Computed values

formula; space group; functional; result
ZrZnGe; P4/nmm; r2SCAN; "principal component of the electric field gradient at the zirconium site 0.49 ×10²¹ V/m²; η of the EFG at Zr 0.00; size of the Zr NMR quadrupolar coupling CQ 2.10 MHz; highest ν_NQR(Zr) 0.630 MHz; principal component of the electric field gradient at the zinc site -2.10 ×10²¹ V/m²; η of the EFG at Zn 0.00"
MgAg4Sn; Cmmm; r2SCAN; "principal component of the electric field gradient at the magnesium site -0.29 ×10²¹ V/m²; η of the EFG at Mg 0.47; size of the Mg NMR quadrupolar coupling CQ 1.41 MHz; highest ν_NQR(Mg) 0.406 MHz; principal component of the electric field gradient at the tin site 7.14 ×10²¹ V/m²; η of the EFG at Sn 0.02"
ScRuZn; I4mm; r2SCAN; "principal component of the electric field gradient at the scandium site 0.37 ×10²¹ V/m²; η of the EFG at Sc 0.00; size of the Sc NMR quadrupolar coupling CQ 1.98 MHz; highest ν_NQR(Sc) 0.424 MHz; principal component of the electric field gradient at the ruthenium site 2.38 ×10²¹ V/m²; η of the EFG at Ru 0.00"
Li4RhSiO6; C2; r2SCAN; "principal component of the electric field gradient at the rhodium site -17.6 ×10²¹ V/m²; η of the EFG at Rh 0.33; principal component of the electric field gradient at the silicon site 0.62 ×10²¹ V/m²; η of the EFG at Si 0.24"
Gd2Rh2Cd; Immm; r2SCAN; "principal component of the electric field gradient at the gadolinium site -7.17 ×10²¹ V/m²; η of the EFG at Gd 0.88; size of the Gd NMR quadrupolar coupling CQ 220 MHz; highest ν_NQR(Gd) 124 MHz; principal component of the electric field gradient at the rhodium site 9.80 ×10²¹ V/m²; η of the EFG at Rh 0.80"
Ca8Rh2Ag; Cm; r2SCAN; "principal component of the electric field gradient at the rhodium site -4.65 ×10²¹ V/m²; η of the EFG at Rh 0.14; principal component of the electric field gradient at the silver site -5.70 ×10²¹ V/m²; η of the EFG at Ag 0.77"
MgZnRhO4; Imma; r2SCAN; "principal component of the electric field gradient at the magnesium site 0.76 ×10²¹ V/m²; η of the EFG at Mg 0.13; size of the Mg NMR quadrupolar coupling CQ 3.65 MHz; highest ν_NQR(Mg) 1.09 MHz; principal component of the electric field gradient at the zinc site -2.93 ×10²¹ V/m²; η of the EFG at Zn 0.71"
NaMnZrS3; Cmcm; r2SCAN; "principal component of the electric field gradient at the sodium site 0.23 ×10²¹ V/m²; η of the EFG at Na 0.05; size of the Na NMR quadrupolar coupling CQ 0.574 MHz; highest ν_NQR(Na) 0.287 MHz; principal component of the electric field gradient at the manganese site -3.95 ×10²¹ V/m²; η of the EFG at Mn 0.26"
BaSm2Se4; Pnma; r2SCAN+rVV10; "principal component of the electric field gradient at the barium site -1.65 ×10²¹ V/m²; η of the EFG at Ba 0.70; size of the Ba NMR quadrupolar coupling CQ 9.43 MHz; highest ν_NQR(Ba) 5.09 MHz"
NaAcRuH6; P3m1; r2SCAN; "principal component of the electric field gradient at the sodium site 1.61 ×10²¹ V/m²; η of the EFG at Na 0.00; size of the Na NMR quadrupolar coupling CQ 4.05 MHz; highest ν_NQR(Na) 2.03 MHz; principal component of the electric field gradient at the actinium site 14.3 ×10²¹ V/m²; η of the EFG at Ac 0.00"
BaNi3V2O8(OH)2; R-3m; r2SCAN+U; "principal component of the electric field gradient at the barium site -17.6 ×10²¹ V/m²; η of the EFG at Ba 0.00; size of the Ba NMR quadrupolar coupling CQ 100 MHz; highest ν_NQR(Ba) 50.2 MHz; principal component of the electric field gradient at the nickel site -9.24 ×10²¹ V/m²; η of the EFG at Ni 0.09"
SrZn2Si2; P4/nmm; r2SCAN; "principal component of the electric field gradient at the strontium site 2.31 ×10²¹ V/m²; η of the EFG at Sr 0.00; size of the Sr NMR quadrupolar coupling CQ 17.1 MHz; highest ν_NQR(Sr) 2.84 MHz"
Mg4Ir2Au; I4/mmm; r2SCAN; "principal component of the electric field gradient at the magnesium site 2.86 ×10²¹ V/m²; η of the EFG at Mg 0.61; size of the Mg NMR quadrupolar coupling CQ 13.7 MHz; highest ν_NQR(Mg) 3.88 MHz"
FePt9Zn2; P4/mmm; r2SCAN; "principal component of the electric field gradient at the iron site 0.50 ×10²¹ V/m²; η of the EFG at Fe 0.00; principal component of the electric field gradient at the zinc site 0.14 ×10²¹ V/m²; η of the EFG at Zn 0.00; size of the Zn NMR quadrupolar coupling CQ 0.402 MHz; highest ν_NQR(Zn) 0.121 MHz"
PdAsO4; C2/c; r2SCAN; "principal component of the electric field gradient at the arsenic site -5.36 ×10²¹ V/m²; η of the EFG at As 0.74; size of the As NMR quadrupolar coupling CQ 40.3 MHz; highest ν_NQR(As) 21.9 MHz"
Fr2RbYCl6; Fm-3m; r2SCAN+rVV10; "principal component of the electric field gradient at the francium site 0.00 ×10²¹ V/m²; principal component of the electric field gradient at the rubidium site 0.00 ×10²¹ V/m²; principal component of the electric field gradient at the yttrium site 0.00 ×10²¹ V/m²; principal component of the electric field gradient at the chlorine site 1.94 ×10²¹ V/m²; η of the EFG at Cl 0.00; size of the Cl NMR quadrupolar coupling CQ 3.83 MHz"
TlInZrBr6; P-31c; r2SCAN+rVV10; "principal component of the electric field gradient at the zirconium site 0.35 ×10²¹ V/m²; η of the EFG at Zr 0.00; size of the Zr NMR quadrupolar coupling CQ 1.50 MHz; highest ν_NQR(Zr) 0.449 MHz; principal component of the electric field gradient at the bromine site 12.0 ×10²¹ V/m²; η of the EFG at Br 0.98"
Ca3Cu2Sb3; Cmcm; r2SCAN; "principal component of the electric field gradient at the copper site 1.57 ×10²¹ V/m²; η of the EFG at Cu 0.15; size of the Cu NMR quadrupolar coupling CQ 8.38 MHz; highest ν_NQR(Cu) 4.20 MHz"
FeRhF6; P-31c; r2SCAN+U; "principal component of the electric field gradient at the iron site -1.65 ×10²¹ V/m²; η of the EFG at Fe 0.00; principal component of the electric field gradient at the rhodium site 0.196 ×10²¹ V/m²; η of the EFG at Rh 0.00; principal component of the electric field gradient at the fluorine site 16.4 ×10²¹ V/m²; η of the EFG at F 0.31"
Zr2CrPt9; P4/mmm; r2SCAN; "principal component of the electric field gradient at the zirconium site -0.44 ×10²¹ V/m²; η of the EFG at Zr 0.00; size of the Zr NMR quadrupolar coupling CQ 1.87 MHz; highest ν_NQR(Zr) 0.561 MHz"
ZrFe4Pd; F-43m; r2SCAN; "principal component of the electric field gradient at the zirconium site 0.00 ×10²¹ V/m²; principal component of the electric field gradient at the iron site -5.79 ×10²¹ V/m²; η of the EFG at Fe 0.00; principal component of the electric field gradient at the palladium site 0.00 ×10²¹ V/m²"
Mg14ZnMnO16; Pmmm; r2SCAN+U; "principal component of the electric field gradient at the zinc site -2.28 ×10²¹ V/m²; η of the EFG at Zn 0.64; size of the Zn NMR quadrupolar coupling CQ 6.73 MHz; highest ν_NQR(Zn) 1.89 MHz; principal component of the electric field gradient at the manganese site -1.90 ×10²¹ V/m²; η of the EFG at Mn 0.09"
La3SbI3; I4_132; r2SCAN+rVV10; "principal component of the electric field gradient at the lanthanum site 6.51 ×10²¹ V/m²; η of the EFG at La 0.26; size of the La NMR quadrupolar coupling CQ 32.4 MHz; highest ν_NQR(La) 6.90 MHz; principal component of the electric field gradient at the antimony site 1.15 ×10²¹ V/m²; η of the EFG at Sb 0.00"
zavaritskite (BiOF); P4/nmm; r2SCAN; "principal component of the electric field gradient at the bismuth site -27.5 ×10²¹ V/m²; η of the EFG at Bi 0.00; size of the Bi NMR quadrupolar coupling CQ 281 MHz; highest ν_NQR(Bi) 46.8 MHz; principal component of the electric field gradient at the oxygen site 1.66 ×10²¹ V/m²; η of the EFG at O 0.00"